First-principles data

formula & symmetry & system & functional & remark & result \\
\hline
4H-SiC & P6$_{3}$mc, #186 & pair made of a Cl dopant on a C site and a vanadium dopant on a Si site, 4H, charge state +3, S = 1/2, C(k) and Si(k) sites, approx. Cs symmetry & PBEsol on HSE06 geometries & - & total carbon spin population 0.09 electrons; total chlorine spin population 0.01 electrons; total silicon spin population 0.08 electrons; total vanadium spin population 0.82 electrons \\
C & Fd$\bar{3}$m, #227 & nitrogen–vacancy centre (N$_{\mathrm{C}}$–V$_{\mathrm{C}}$), Q = 0, S = 1/2, point group ~Cs & DD-PBE0 on HSE06 geometries & may be spin-contaminated & total carbon spin population 0.98 electrons; total nitrogen spin population 0.02 electrons \\
baddeleyite-type HfO$_{2}$ & - & pair made of a C dopant on an O site and a Sc dopant on a Hf site (C$_{\mathrm{O}}$–Sc$_{\mathrm{Hf}}$), S = 1/2 center of charge 0 and roughly C1 symmetry, on the O site coordinated by 3 Hf at 2.08 Å on average & r2SCAN on HSE06 geometries & - & total carbon spin population 0.64 electrons; total hafnium spin population 0.10 electrons; total oxygen spin population 0.25 electrons; total scandium spin population 0.01 electrons \\